Within DFT-r2SCAN, W8Pt [I4/mmm] (at 4 GPa) is found to have a unit cell dimension a of 9.404 angstrom, a lattice parameter c of 3.213 angstrom, a density of 19.47 g/cm3, a nearest-neighbor distance averaged over all atoms of 2.706 angstrom, a distance from tungsten to the closest atom in its first coordination shell of 2.669 angstrom and a maximum first-shell W–neighbour separation r_max of 3.213 angstrom.
Sc₃YGaN₅ [Imm2] was studied in MN15, where its computed direct band gap equals 3.409 eV.
Within TM, MnFe₆Ga₆ [Immm] is found to have a mean density of states in a window of roughly ±0.4 eV centred on EF of 0.436 states/eV per atom, a spin polarisation of the electronic states near the Fermi level of -25.75 % and a maximum spin magnetic moment on a single atom of 3.713 μB.
Within LAK, RaMoF6 [R-3m] is found to have a computed band gap Eg of 0.0 eV.